First-principles data

amorphous mixed oxide of indium, gallium and zinc in the atomic proportions 2:1:2, In atom (bonded to 5 O; 3.66 Å from the defect) at an O vacancy (charge 0; the missing O was bonded to 1 In, 1 Ga and 1 Zn; nearest metals Ga at 1.6 Å, Zn at 1.6 Å, In at 2.0 Å, In at 3.5 Å and Ga at 3.6 Å) | r2SCAN (remark: such values missed their lab check, which had only other elements; a learned potential made the glass) | ¹¹⁵In NMR quadrupolar coupling parameter C_Q: -216 MHz | EFG tensor asymmetry: 0.89
amorphous InGaZnO4 of low density (4.75 g/cm³), In atom (bonded to 5 O and 1 H; to 6 O without the defect; 2.12 Å from the defect) at an O vacancy holding one H (charge +1; as H on metal; the missing O was bonded to 3 In; nearest metals In at 1.9 Å, In at 2.1 Å, In at 2.1 Å, Zn at 3.2 Å and Zn at 3.4 Å) | HSE06 on r2SCAN geometries (remark: such values missed their lab check, which had only other elements; a learned potential made the glass) | ¹¹⁵In NMR quadrupolar coupling parameter C_Q: -258 MHz